When orthorhombic Hf4N (hafnium nitride) (#65) is calculated with PBEsol, the volume is 18.1 Å3/atom.